Computed values

With r2SCAN+rVV10, we obtain for orthorhombic Lu<sub>2</sub>S<sub>3</sub> (Pnma) a density of 7.39 g/cc, an energy relative to competing phases of 27 meV per atom and an atomization energy per atom of 5.99 eV per atom. As measured, Lu2S3 (rhombohedral, R-3c) has a density of 6.26 g/cm³ (298 K).
Calculations on rhombohedral KN<sub>3</sub> (R-3m) with HSE06 yield a calculated direct gap E<sub>g</sub>^dir of 5.79 eV.